DFT results

1. wurtzite zinc(II) oxide, N atom occupying an O lattice site: r²SCAN distance between N and its nearest neighbor Zn in the +1 charge state 1.95 Å, displacement of N from the lattice site in charge state +1 0.02 Å, distance between N and its nearest neighbor Zn in the 0 charge state 1.94 Å, displacement of N from the lattice site in charge state 0 0.01 Å